Computed values

hydroxylated monoclinic HfO2(-111), with 2.3 terminal OH and 2.3 bridging OH per nm², surface Hf atom (bonded to 6 O, and to F of the adsorbate; 1.5 Å below the adsorbate-free surface's top heavy atom; one of 3 alike) beside the adsorbed product of the step O-H* + WF6 → O-WF5* + HF, coverage 0.76 per nm²; r2SCAN on r2SCAN+rVV10 geometries (remark: the product may have lower forms); ground-state QTAIM charge of Hf 2.68 e; QTAIM charge of Hf in the presence of the core hole, including the hole's charge 2.85 e; spread of initial-state Hf 4f7/2 binding-energy shifts over like sites (maximum minus minimum) 0.11 eV